{"compound": "AgPbAsS3", "space_group": "P21/c", "system": "Pb vacancy, in the growth that favours it most", "method": "r2SCAN with HSE06 band edges", "remark": "further charges may be stable", "defect formation energy of the +2 charge state for E_F at the valence band edge [eV]": 0.07, "defect formation energy of the 0 charge state for E_F at the valence band edge [eV]": 1.20, "defect formation energy of the -2 charge state for E_F at the valence band edge [eV]": 2.17}
{"compound": "CaSc2O4", "space_group": "Cmcm", "system": "Cl on O's site, site 4c at 0 0.45 0.25", "method": "HSE06", "remark": "further charges may be stable", "(0/+1) donor level above the valence band [eV]": 4.46, "(0/+1) donor level below the conduction band [eV]": 0.03}
{"compound": "cubic In3AlAs4", "space_group": "P-43m", "system": "Mg-for-Al substitution (Mg(Al))", "method": "HSE06", "(-1/0) acceptor level above the valence band [eV]": 0.04, "(-1/0) acceptor level below the conduction band [eV]": 0.99}
{"compound": "orthorhombic GeF2 (101) surface", "space_group": "P212121", "system": "top layer Ge, then F, from the bulk band edges", "method": "HSE06", "E_vac − E_CBM [eV]": 2.0}